Calculated properties

Compound	Theory	Work of separation [J m-2]	Shortest distance across the interface [Å]	Interface dipole (ID) [eV]
cubic BaSnO3(110) covered by cubic CsCl(110)	r2SCAN+rVV10	0.842	2.90	-1.73